1. Hf6TaNbC8 [C2/m], -4.5% biaxial strain in the (001) plane, other dimensions held: rev-vdW-DF2 electronic DOS in a window of about ±0.4 eV centered on the Fermi energy 0.216 states/eV per atom
2. ZrTiSi4 [C2/m, no. 12], (010) in-plane biaxial strain of -1%: LDA electronic DOS in a window of about ±0.4 eV centered on the Fermi energy 0.315 states/eV per atom
3. MoCrO4 [Cmm2]: PBE electronic DOS in a window of about ±0.4 eV centered on the Fermi energy 0.283 states/eV per atom, largest atomic spin magnetic moment 2.537 μB
4. Pt3Pd2Ni3Si4 [Pm], +1.5% uniaxial strain along [001]: r2SCAN electronic DOS in a window of about ±0.4 eV centered on the Fermi energy 0.197 states/eV per atom
5. ZrTi6N7 [R-3m, no. 166], under 5 GPa: PBE electronic DOS in a window of about ±0.4 eV centered on the Fermi energy 0.410 states/eV per atom
6. Pt4Se5Te3 [P3m1, no. 156], uniaxially strained by +3% along [1-100], zero transverse strain: LDA electronic DOS in a window of about ±0.4 eV centered on the Fermi energy 0.335 states/eV per atom
7. Ti5MoN6 [C2/m, no. 12]: WC electronic DOS in a window of about ±0.4 eV centered on the Fermi energy 0.447 states/eV per atom
8. Sn2SiGeSe8 [Pmmm, no. 47]: PBEsol electronic DOS in a window of about ±0.4 eV centered on the Fermi energy 0.429 states/eV per atom
9. Ca2MgPbGe2 [P-4m2], P-4m2 order with 100% unlike pairs: PBE electronic DOS in a window of about ±0.4 eV centered on the Fermi energy 0.404 states/eV per atom
10. Ca5Si3 [I4/mcm, no. 140], in the unit cell of Sr5Si3: PBE (remark: doubtful) electronic DOS in a window of about ±0.4 eV centered on the Fermi energy 0.373 states/eV per atom
11. SnSi11 [C222, no. 21]: WC electronic DOS in a window of about ±0.4 eV centered on the Fermi energy 0.367 states/eV per atom
12. CuCdO2 [P4/nmm, no. 129], in the unit cell of CuZnO2: PBEsol electronic DOS in a window of about ±0.4 eV centered on the Fermi energy 0.430 states/eV per atom
13. WTaRh3Al7 [P312, no. 149]: PBEsol (remark: doubtful) electronic DOS in a window of about ±0.4 eV centered on the Fermi energy 0.666 states/eV per atom
14. HfZrNi2Al2 [P-62m, no. 189]: WC electronic DOS in a window of about ±0.4 eV centered on the Fermi energy 0.516 states/eV per atom
15. Nb3WNi4Si4 [Pm, no. 6]: PBE electronic DOS in a window of about ±0.4 eV centered on the Fermi energy 0.567 states/eV per atom
16. Nb5P6 [P63/mcm]: PBEsol electronic DOS in a window of about ±0.4 eV centered on the Fermi energy 0.442 states/eV per atom
17. W3Mo5N8 [P3m1, no. 156], under 6 GPa: PBE electronic DOS in a window of about ±0.4 eV centered on the Fermi energy 0.377 states/eV per atom
18. TaNb2V3N6 [Pm], -1% uniaxial strain along [010]: PBE electronic DOS in a window of about ±0.4 eV centered on the Fermi energy 0.170 states/eV per atom
19. Ta2TiCo9 [P-3m1, no. 164], uniaxial strain ∥ [0001]: +1.2%: vdW-DF-cx electronic DOS in a window of about ±0.4 eV centered on the Fermi energy 1.238 states/eV per atom
20. MnFe5Ni6 [P4/mmm, no. 123], in the unit cell of MnPt5Ni6: WC electronic DOS in a window of about ±0.4 eV centered on the Fermi energy 0.943 states/eV per atom, spin polarization near EF -54.94 %, largest atomic spin magnetic moment 3.433 μB
21. TiMo2PtS8 [P3m1], -1% biaxial strain in the (0001) plane: PBE+D3(BJ) electronic DOS in a window of about ±0.4 eV centered on the Fermi energy 0.326 states/eV per atom, strain-induced change in total energy 2.455 meV atom⁻¹, mean in-plane normal stress in the tension-positive convention -2.177 GPa
22. Ti3C2Al MAX phase: PBE electronic DOS in a window of about ±0.4 eV centered on the Fermi energy 0.327 states/eV per atom
23. BiGaSe2Te [P3m1], at 1 GPa: r²SCAN+D3(BJ) electronic DOS in a window of about ±0.4 eV centered on the Fermi energy 0.178 states/eV per atom
24. NiCuSn2 [P3m1, no. 156]: PBE electronic DOS in a window of about ±0.4 eV centered on the Fermi energy 0.433 states/eV per atom
25. BaFe2Al9 [P6/mmm], -1.5% biaxial strain in the (0001) plane, other dimensions held: MS2 (remark: doubtful) electronic DOS in a window of about ±0.4 eV centered on the Fermi energy 0.505 states/eV per atom
26. HfTi5N6 [P-31m, no. 162], in the unit cell of HfMo5N6: r²SCAN+SOC electronic DOS in a window of about ±0.4 eV centered on the Fermi energy 0.574 states/eV per atom
27. SiSn [P-3m1, no. 164]: PBE electronic DOS in a window of about ±0.4 eV centered on the Fermi energy 0.160 states/eV per atom
28. W3ReS4Se4 [P3m1], -1% biaxial strain in the (0001) plane: PBE+D3(BJ) electronic DOS in a window of about ±0.4 eV centered on the Fermi energy 0.216 states/eV per atom, strain-induced change in total energy 2.657 meV atom⁻¹, mean in-plane normal stress in the tension-positive convention -2.290 GPa
29. WMoTa2S8 [P3m1, no. 156], -1.5% biaxial strain parallel to (0001), zero out-of-plane strain: r2SCAN electronic DOS in a window of about ±0.4 eV centered on the Fermi energy 0.303 states/eV per atom
30. Mo3ReS4Se4 [Pm, no. 6], +2.4% biaxial strain parallel to (001), zero out-of-plane strain: LDA electronic DOS in a window of about ±0.4 eV centered on the Fermi energy 0.288 states/eV per atom
31. Sr4MoFe3O12 [P4/mmm, no. 123], uniaxial strain ∥ [100]: +1.5%: PBEsol electronic DOS in a window of about ±0.4 eV centered on the Fermi energy 0.297 states/eV per atom, spin polarization near EF -35.86 %, largest atomic spin magnetic moment 3.185 μB, applied uniaxial stress (σ > 0 for tension) 3.264 GPa
32. W2GeSi3 [C2/m, no. 12], uniaxial strain ∥ [100]: +0.5%: PBEsol electronic DOS in a window of about ±0.4 eV centered on the Fermi energy 0.166 states/eV per atom, strain-induced change in total energy 0.506 meV atom⁻¹, applied uniaxial stress (σ > 0 for tension) 2.329 GPa